Calculated properties

With PBE, we obtain for a sheet of Sb2Se2Te a calculated band gap of 0.77 eV.
Calculations on rhombohedral Zn5S3SeTe in R3m (-1.2% biaxial strain in the (0001) plane) with MACE-MPA-0 (machine-learned potential) yield an E_strain of 2.358 meV per atom and an average of the two in-plane principal stresses (tension taken as positive) of -1.411 GPa.
Calculations on Mn3AlC in Pm-3m with r2SCAN yield a ΔHf of -0.21 eV/atom.
Calculations on orthorhombic Ti2Cl3I3 in Amm2 (+1% uniaxial strain along [100], other dimensions held) with PBE+D3(BJ) yield an average nearest-neighbor distance of 2.549 angstrom, a shortest Ti–neighbor distance in the first coordination shell of 2.418 angstrom and a longest center-to-vertex distance in the Ti coordination polyhedron of 3.118 angstrom.
With vdW-DF-cx, we obtain for tetragonal Mg2CaSn2S5 in I4/mmm a volume per atom of 21.9 Å³/atom.
Calculations on tetragonal CuIn4 in I4/mmm (-1.5% uniaxial strain along [100]) with PBE yield a cell parameter along the c axis of 21.93 angstrom, a mass density of 7.361 g/cc, an average nearest-neighbor distance of 3.023 angstrom, a shortest Cu–neighbor distance in the first coordination shell of 2.870 angstrom, a longest center-to-vertex distance in the Cu coordination polyhedron of 2.870 angstrom and a mean strain normal to the load axis of 0.727 %.
Calculations on monoclinic Nb2WMoS8 in Cm (-3.6% biaxial strain in the (100) plane, other dimensions held) with PBE+D3(BJ) (remark: doubtful) yield an electronic density of states near the Fermi level (within about 0.4 eV) of 0.441 states/eV per atom.
With HSE06@PBE, we obtain for tetragonal Zr3GeO8 in I-42m (+0.8% biaxial strain in the (001) plane) a calculated band gap of 5.97 eV.
Measurements on MgO (Fm-3m) find a band gap of 7.8 eV (direct). With HSE06@PBE, we obtain for tetragonal MgO in P4_2/mnm a calculated Eg (direct) of 5.066 eV.
Calculations on monoclinic Zr2WTaSi4 in Pm with PBEsol yield a calculated band gap of 0.00 eV.
When ZnS (sphalerite, F-43m) is measured, the formation enthalpy is -206 kJ/mol (298 K). Calculations on 4H-ZnS (started as P63mc (form 2)) with PBEsol yield a ΔHf of -0.81 eV/atom.
With PBE, we obtain for rhombohedral InBNAs in R3m (remark: doubtful: it includes the strain energy of another functional's geometry) a ΔHf of -0.06 eV/atom.
With PET-OMAD-S+D3(BJ) (machine-learned potential), we obtain for GaAl4P5 in Cm (+2% biaxial strain in the (001) plane, other dimensions held) an E_strain of 9.642 meV per atom and an average of the two in-plane principal stresses (tension taken as positive) of 3.720 GPa.
With SevenNet-0 (machine-learned potential), we obtain for monoclinic YScInN3 in C2/m (+1.5% shear strain between [010] and [001]) an E_strain of 0.816 meV per atom and a shearing stress of 1.323 GPa.
Calculations on CsCl-type ScAl with PBEsol yield an electronic density of states near the Fermi level (within about 0.2 eV) of 0.399 states/eV per atom, a ⟨vF⟩ of 4.533 10⁵ m/s, a G_Hill of 44.12 GPa, a Young's modulus (Voigt–Reuss–Hill average) of 112.1 GPa, a C11 of 97.96 GPa and a C12 of 73.00 GPa.
With r2SCAN, we obtain for tetragonal TaNbCo6 in P4/mmm (+2% uniaxial strain along [100]) an electronic density of states near the Fermi level (within about 0.2 eV) of 0.848 states/eV per atom.
With MACE-MPA-0 (machine-learned potential), we obtain for orthorhombic Sn2SiGeO8 in Imm2 a ΔHf of -1.97 eV/atom.
Calculations on tetragonal PVO4 in I4_1/a with PET-OMAD-S (machine-learned potential) yield a C44 of 65.87 GPa, a ν (Hill average) of 0.344, a polycrystalline P-wave velocity of 7.954 km/s, a polycrystalline transverse sound velocity of 3.881 km/s and a ΘD (elastic) of 631.8 K.
With PET-MAD-S 1.6+D3(BJ) (machine-learned potential), we obtain for monoclinic W3MoSe4Te3S in Pm (+1.12% shear strain between [100] and [010]) an E_strain of 0.627 meV per atom and a shearing stress of 0.763 GPa.
With r2SCAN, we obtain for monoclinic Ta3VN4O4 in Cm a volume per atom of 13.1 Å³/atom.
With MACE-MPA-0 (machine-learned potential), we obtain for orthorhombic NbW3 in Cmmm (+3% biaxial strain in the (001) plane) an E_strain of 40.49 meV per atom and an average of the two in-plane principal stresses (tension taken as positive) of 12.11 GPa.
With PBEsol, we obtain for monoclinic YNbO4 in P2/c (+1.6% biaxial strain in the (001) plane) an E_strain of 4.941 meV per atom and an average of the two in-plane principal stresses (tension taken as positive) of 4.135 GPa.
Calculations on rhombohedral AgCu3O2 in R-3m with vdW-DF-cx (remark: without LO-TO splitting) yield a highest-frequency Γ mode without LO–TO splitting of 624 cm-1.
Calculations on hexagonal ZrS in P6_3/mmc with PBE (remark: doubtful) yield a ⟨vF⟩ of 3.585 10⁵ m/s.
Calculations on rhombohedral InAlO3 in R-3c with PBEsol yield a ΔHf of -2.33 eV/atom.
Calculations on a 2D form of Pb2SSe with LAK (remark: doubtful) yield an orientationally averaged effective hole mass (harmonic average) of 0.213 mₑ.
With PBEsol, we obtain for ScTaNb2Mn2 in Imm2 (at 10 GPa) an electronic density of states near the Fermi level (within about 0.2 eV) of 0.711 states/eV per atom.
With PBEsol, we obtain for cubic SnN in Fm-3m a volume per atom of 14.1 Å³/atom.
With MACE-MPA-0 (machine-learned potential), we obtain for rhombohedral HfSi7C8 in R3m a lowest zone-centre optic mode frequency (negative when imaginary) of 21.35 cm-1.
When unstrained GeS (Pnma) is measured, the band gap is 1.6 eV. Calculations on rhombohedral GeS in R3m (+1% uniaxial strain along [0001]) with PBEsol0 (remark: doubtful: the step to a band edge, which was taken from another method's bands, may not hold here) yield a calculated band gap of 0.83 eV.
With PBEsol, we obtain for tetragonal Sr2HfTiO6 in I4/m (remark: without LO-TO splitting) a highest-frequency Γ mode without LO–TO splitting of 822 cm-1.
With PBE+D3(BJ), we obtain for LaTeCl in P63mc a lowest zone-centre optic mode frequency (negative when imaginary) of 44.93 cm-1, a mean high-frequency relative permittivity of 6.377 and a direction-averaged n(0) of 2.525.